Computed values

[r²SCAN+U] CsCuGaF6 (space group Imma): magnetic moment = 0.00 μB/atom
[r²SCAN+U] Ba2LuWO6 (space group R-3m): magnetic moment = 0.00 μB/atom